trigonal CrMo$_{3}$C$_{2}$N$_{2}$ [P3m1], (11$\bar{2}$0) face, 5.6-Å-thick slab | PBEsol+DMFT | max. long-lived d moment (PM state): 1.717 μB | instantaneous d-shell moment (maximum over sites): 2.495 μB